DFT results

platinum (space group Fm-3m, No. 225), Ni_Pt at the (111) intrinsic stacking fault by r²SCAN => nickel Bader net charge at the nearest site to the fault plane 0.64 e, d_min(Ni–X) at the site nearest the fault plane, X = any neighboring atom 2.702 angstrom, Bader charge of Ni far from the fault 0.64 e, distance between Ni and its closest neighboring atom, far from the fault 2.725 angstrom, defect relaxation volume away from the fault, in the bulk-like region -3.1 Å^3
interstitial Ni in amorphous La2Hf2O7, q = 0 e, averaged over the simulation cells by r²SCAN (remark: a learned potential made the glass) => Bader charge on the nickel (Ni) atom before migration 0.13 e, net spin moment at the initial site of the migration path 0.0 μ_B, distance between Ni and the closest neighboring atom in the initial configuration for migration 1.79 angstrom, network deformation energy of the glass in the initial configuration of the diffusion hop 0.40 eV
interstitial Ni in amorphous LaAlO3, total cell charge +3, mean over cells of the lowest-energy site by r²SCAN (remark: a learned potential made the glass) => atoms-in-molecules (AIM) charge on Ni 1.28 e, net magnetic moment (spin) 1 μ_B
(101)-oriented α-cristobalite SiO2 with a single-silanol surface concentration of 4.9 × 10¹⁴ cm⁻², Ni atom (in H3N2Ni; bonded to 2 N, and to 2 O of the surface) of the adsorbed product of the step O-Ni(acac)* + N2H4 → O-Ni(NHNH2)* + Hacac (earlier: Ni(acac)2 binds at O-H and loses acac as Hacac), at a coverage of 0.61/nm² by r2SCAN on r2SCAN+rVV10 geometries (remark: the product may have lower forms; less sure, as electrons probably drifted into a level that the hole pulls down) => net Bader charge of the core-ionized nickel atom, core-hole charge included 1.03 e, core-hole-induced increase in the adsorbate's Bader electron count (overestimates CT) 0.37
interstitial Ni in amorphous Al3O3N, total cell charge +2, mean over cells of the lowest-energy site by r²SCAN (remark: a learned potential made the glass) => atoms-in-molecules (AIM) charge on Ni 1.02 e, net magnetic moment (spin) 1 μ_B
an extra Ni atom in amorphous SnO2, charge +3, mean over cells' lowest sites by r²SCAN (remark: a learned potential made the glass) => atoms-in-molecules (AIM) charge on Ni 1.44 e, net magnetic moment (spin) 1 μ_B